Task: estimate the MACE-MPA-0 (machine-learned potential) result for Al3GaN2P2 (P3m1, trigonal).
Answer: shear modulus (Hill average) 43.27 GPa, Young's modulus (Hill average) 113.3 GPa, elastic constant C11 146.4 GPa, elastic constant C12 65.73 GPa, elastic constant C13 66.80 GPa and elastic constant C33 209.9 GPa